the unimolecular decomposition of SiFBrI2(g) to SiFI2(g) and Br(g) was studied in PBE0-D3(BJ)//ωB97X-D3(BJ) (remark: not checked against measurements), where its bond dissociation energy at 0 K equals 3.72 eV.
Within CCSD(T)//ωB97X-D3(BJ), the reaction ZrFCl$_2$(g) → ZrCl$_2$(g) + F(g) (remark: not checked against measurements) is found to have a bond dissociation energy at 0 K of 6.87 eV.
the reaction NbI$_4$(g) → NbI$_3$(g) + I(g) was studied in CCSD(T)//ωB97X-D3(BJ) (remark: not checked against measurements), where its bond dissociation energy at 0 K equals 2.78 eV.
cleavage of the CoF–OH bond in gas-phase CoF(OH) was studied in ωB97M-V//ωB97X-D3(BJ) (remark: not checked against measurements; a ground state's spin is unsure; spin-contaminated), where its bond dissociation energy at 0 K equals 4.21 eV.
Within B2GP-PLYP-D3(BJ)//ωB97X-D3(BJ), the gas-phase dissociation AlMe2F → AlMeF + CH3 (remark: not checked against measurements) is found to have a bond dissociation energy at 0 K of 3.48 eV.
the reaction SeF$_4$(g) → SeF$_3$(g) + F(g) was studied in PBE0-D3(BJ)//ωB97X-D3(BJ) (remark: not checked against measurements), where its bond dissociation energy at 0 K equals 3.75 eV.
the reaction PtBr$_2$(g) → PtBr(g) + Br(g) was studied in PBE0-D3(BJ)//ωB97X-D3(BJ) (remark: not checked against measurements), where its bond dissociation energy at 0 K equals 3.19 eV.
Within B2GP-PLYP-D3(BJ)//ωB97X-D3(BJ), the unimolecular decomposition of RuCl2Br(g) to RuClBr(g) and Cl(g) (remark: not checked against measurements) is found to have a bond dissociation energy at 0 K of 2.53 eV.
Within r2SCAN-D4//ωB97X-D3(BJ), the reaction CF$_3$SF$_5$(g) → SF$_4$CF$_3$(g) + F(g) (parent molecule: trifluoromethylsulfur pentafluoride) (remark: not checked against measurements) is found to have a bond dissociation energy at 0 K of 4.18 eV.
Within r2SCAN-D4//ωB97X-D3(BJ), the gas-phase dissociation Ta(NtBu)Br2 → Ta(NtBu)Br + Br (remark: not checked against measurements; a ground state's spin is unsure) is found to have a bond dissociation energy at 0 K of 4.79 eV.
the gas-phase dissociation TeO(OH) → Te(OH) + O was studied in CCSD(T)//ωB97X-D3(BJ) (remark: not checked against measurements), where its bond dissociation energy at 0 K equals 3.85 eV.
Within PBE0-D3(BJ)//ωB97X-D3(BJ), the gas-phase dissociation BMe(OH2) → B(OH2) + CH3 (remark: not checked against measurements) is found to have a bond dissociation energy at 0 K of 3.79 eV.
Within B2GP-PLYP-D3(BJ)//ωB97X-D3(BJ), the gas-phase dissociation La(iPrCp)2 → La(iPrCp) + iPrCp (remark: not checked against measurements; a ground state's spin is unsure) is found to have a bond dissociation energy at 0 K of 4.46 eV.
Within ωB97M-V//ωB97X-D3(BJ), the gas-phase dissociation GaH(OEt) → Ga(OEt) + H (remark: not checked against measurements) is found to have a bond dissociation energy at 0 K of 1.00 eV.
the reaction SiH$_2$F(g) → SiH$_2$(g) + F(g) was studied in ωB97M-V//ωB97X-D3(BJ) (remark: not checked against measurements), where its bond dissociation energy at 0 K equals 5.25 eV.
Within PBE0-D3(BJ)//ωB97X-D3(BJ), the gas-phase dissociation ZnCl2(CO) → ZnCl(CO) + Cl (remark: not checked against measurements; a ligand is only loosely held, with no true bond) is found to have a bond dissociation energy at 0 K of 4.41 eV.
the gas-phase dissociation RuMeCl → RuMe + Cl was studied in ωB97M-V//ωB97X-D3(BJ) (remark: not checked against measurements; a ground state's spin is unsure), where its bond dissociation energy at 0 K equals 3.66 eV.
Within r2SCAN-D4//ωB97X-D3(BJ), cleavage of the W(CO)$_3$(OH$_2$)–CO bond in gas-phase W(CO)$_4$(OH$_2$) (remark: not checked against measurements) is found to have a bond dissociation energy at 0 K of 2.09 eV.
Within ωB97M-V//ωB97X-D3(BJ), the gas-phase dissociation In(CF3) → In + CF3 (remark: not checked against measurements) is found to have a bond dissociation energy at 0 K of 2.51 eV.
Within ωB97M-V//ωB97X-D3(BJ), the gas-phase dissociation Rh(CO)(CNMe) → Rh(CNMe) + CO (CNMe: methyl isocyanide) (remark: not checked against measurements) is found to have a bond dissociation energy at 0 K of 1.69 eV.
the gas-phase dissociation [Al(NMe2)3]2 → Al(NMe2)3 + Al(NMe2)3 was studied in ωB97M-V//ωB97X-D3(BJ) (remark: not checked against measurements), where its bond dissociation energy at 0 K equals 2.07 eV.
the reaction NiOBr(g) → NiBr(g) + O(g) was studied in B2GP-PLYP-D3(BJ)//ωB97X-D3(BJ) (remark: not checked against measurements; the double hybrid and the other functionals disagree), where its bond dissociation energy at 0 K equals 2.50 eV.
the reaction MoF$_5$(SH)(g) → MoF$_4$(SH)(g) + F(g) was studied in r2SCAN-D4//ωB97X-D3(BJ) (remark: not checked against measurements), where its bond dissociation energy at 0 K equals 3.45 eV.
the gas-phase dissociation RhClBr → RhBr + Cl was studied in PBE0-D3(BJ)//ωB97X-D3(BJ) (remark: not checked against measurements), where its bond dissociation energy at 0 K equals 3.15 eV.
the gas-phase dissociation Ni(NMe2) → Ni + NMe2 was studied in PBE0-D3(BJ)//ωB97X-D3(BJ) (remark: not checked against measurements; the double hybrid and the other functionals disagree), where its bond dissociation energy at 0 K equals 2.08 eV.
cleavage of the W(CO)$_4$(NH$_3$)–CO bond in gas-phase W(CO)$_5$(NH$_3$) was studied in r2SCAN-D4//ωB97X-D3(BJ) (remark: not checked against measurements), where its bond dissociation energy at 0 K equals 1.97 eV.
the reaction LuOF(g) → LuO(g) + F(g) was studied in B2GP-PLYP-D3(BJ)//ωB97X-D3(BJ) (remark: not checked against measurements), where its bond dissociation energy at 0 K equals 5.63 eV.
Within B2GP-PLYP-D3(BJ)//ωB97X-D3(BJ), the gas-phase dissociation VO(OiPr)2 → VO(OiPr) + OiPr (remark: not checked against measurements) is found to have a bond dissociation energy at 0 K of 4.69 eV.
Within r2SCAN-D4//ωB97X-D3(BJ), the gas-phase dissociation Mo(dmae) → Mo + dmae (dmae: 2-dimethylaminoethoxo) (remark: not checked against measurements) is found to have a bond dissociation energy at 0 K of 2.99 eV.
Within ωB97M-V//ωB97X-D3(BJ), the reaction MnCl$_3$(g) → MnCl$_2$(g) + Cl(g) (remark: not checked against measurements) is found to have a bond dissociation energy at 0 K of 1.60 eV.
the reaction CoF(CO)$_2$(g) → Co(CO)$_2$(g) + F(g) was studied in B2GP-PLYP-D3(BJ)//ωB97X-D3(BJ) (remark: not checked against measurements; the double hybrid and the other functionals disagree; spin-contaminated), where its bond dissociation energy at 0 K equals 3.55 eV.
the gas-phase dissociation MoCl2(CO)3 → MoCl(CO)3 + Cl was studied in ωB97M-V//ωB97X-D3(BJ) (remark: not checked against measurements; a ground state's spin is unsure), where its bond dissociation energy at 0 K equals 3.08 eV.